Within r²SCAN, SnGe4O9 in No. 5 (remark: signs depend on the cell's orientation) is found to have an electronic contribution to the Pockels coefficient r61 of -0.29 pm/V, an electronic contribution to the Pockels coefficient r63 of -0.04 pm/V, an electronic contribution to the Pockels coefficient r22 of -0.25 pm/V, an electronic contribution to the Pockels coefficient r41 of -0.03 pm/V, an electronic contribution to the Pockels coefficient r43 of 0.02 pm/V and an electronic contribution to the Pockels coefficient r12 of -0.29 pm/V. Within r²SCAN, Ag2MgSiS4 in No. 82 (remark: signs depend on the cell's orientation) is found to have an electronic contribution to the Pockels coefficient r41 of -0.58 pm/V, an electronic contribution to the Pockels coefficient r63 of -0.54 pm/V, an electronic contribution to the Pockels coefficient r51 of 0.34 pm/V and an electronic contribution to the Pockels coefficient r13 of 0.32 pm/V. Within r²SCAN, LaMgCuP2 in No. 156 (remark: signs depend on the cell's orientation) is found to have an electronic contribution to the Pockels coefficient r13 of 0.61 pm/V, an electronic contribution to the Pockels coefficient r51 of 0.60 pm/V, an electronic contribution to the Pockels coefficient r33 of 0.31 pm/V and an electronic contribution to the Pockels coefficient r22 of 0.08 pm/V. Sr4Al6O12Te sodalite was studied in r²SCAN (remark: signs depend on the cell's orientation), where its electronic contribution to the Pockels coefficient r41 equals 0.53 pm/V.